| crystal | case | method | remark | result |
|---|---|---|---|---|
| reaction Cu(P(CH3)3)(Cp)* → Cu(cyclo[CCHCHCHCH])(P(CH3)3)* + H* on Al-terminated θ-CuAl2(001) precovered with 6.0 C2H5 per nm² | slab cell with a surface area of 1.83 nm² | harmonic transition-state theory on optB88-vdW//rev-vdW-DF2 | the same calculation in rev-vdW-DF2 missed its lab check on clean surfaces' barriers; the surface itself rearranges; it may split as it lands; the barrier may be too high, as the path starts above the reactants' lowest state; the layer rearranges into a higher form than its reference, and a lower one may exist; the search may have missed a lower arrangement of the layer; may be too fast, as any rise to the separated fragments isn't counted | log₁₀ of the forward rate constant k_f (s⁻¹) at 200 °C -19.2; log₁₀ of the forward rate constant k_f (s⁻¹) at 300 °C -13.8; log₁₀ of the forward rate constant k_f (s⁻¹) at 400 °C -9.9 |
| reaction Mo(CH2CHCH2)Cp(CO)2* → Mo(cyclo[CCHCHCHCH])(CH2CHCH2)(CO)2* + H* on Mo(110) precovered with 9.1 NH per nm² | slab cell with a surface area of 1.75 nm² | harmonic transition-state theory on optB88-vdW//rev-vdW-DF2 | the same calculation in rev-vdW-DF2 missed its lab check on clean surfaces' barriers; the layer has a lower arrangement that the search missed; the barrier may be too high, as the path starts above the reactants' lowest state; the layer rearranges into a higher form than its reference, and a lower one may exist; may be too fast, as any rise to the separated fragments isn't counted | log₁₀ of the forward rate constant k_f (s⁻¹) at 200 °C -12.4; log₁₀ of the forward rate constant k_f (s⁻¹) at 300 °C -7.9; log₁₀ of the forward rate constant k_f (s⁻¹) at 400 °C -4.7; log₁₀ of the reaction probability per gas-surface collision at 300 °C, without blocking by the layer -5.0 |
| HCN* → CN* + H* on Ir(111) at a CN precoverage of 6.8 nm⁻² | slab cell with a surface area of 1.03 nm² | harmonic transition-state theory on rev-vdW-DF2 | this method missed its lab check on clean surfaces' barriers; the barrier may be too high, as the path starts above the reactants' lowest state; the layer rearranges into a higher form than its reference, and a lower one may exist; the search may have missed a lower arrangement of the layer | log₁₀ of the forward rate constant k_f (s⁻¹) at 200 °C -5.7; log₁₀ of the forward rate constant k_f (s⁻¹) at 300 °C -2.3; log₁₀ of the forward rate constant k_f (s⁻¹) at 400 °C 0.0; log₁₀ of the reaction probability per gas-surface collision at 300 °C, without blocking by the layer -6.6 |
| reaction Ru(C6H6)(chd)* → Ru(C6H6)* + chd* on Ru(10-15) precovered with 1.2 chd per nm² | 1.69 nm² cell, chd: 1,3-cyclohexadiene | harmonic transition-state theory on r2SCAN+rVV10//rev-vdW-DF2 | the same calculation in rev-vdW-DF2 missed its lab check on clean surfaces' barriers; an adsorbate's ring lies on the surface, and has nearly left its metal; DFT didn't follow the whole path; may be too fast, as any rise to the separated fragments isn't counted | log₁₀ of the forward rate constant k_f (s⁻¹) at 200 °C 11.0; log₁₀ of the forward rate constant k_f (s⁻¹) at 300 °C 11.2; log₁₀ of the forward rate constant k_f (s⁻¹) at 400 °C 11.4 |